Formula	Symmetry	Functional	Result
LaPd2Cu3	P6/mmm	r2SCAN meta-GGA	resistivity times mean free path along worst axis 27.4 ×10⁻¹⁶ Ω m²
monoclinic C10H10N2	P2_1	r²SCAN+rVV10	electron mass (at 18° from [10−1]) 12 m_e; electron mass (along b) 15 m_e; electron mass (at 8° from [101]) 41 m_e
orthorhombic Zr-Pd-Au compound ZrPdAu2	Pmmn	r2SCAN meta-GGA	colour CIELAB (L*) 73; colour CIELAB (a*) 2; colour CIELAB (b*) -3; colour CIELAB (C*) 4
monoclinic thallium platinum selenide (TlPtSe)	C2/m	HSE06 hybrid DFT	theoretical band gap with spin-orbit coupling 0.00 eV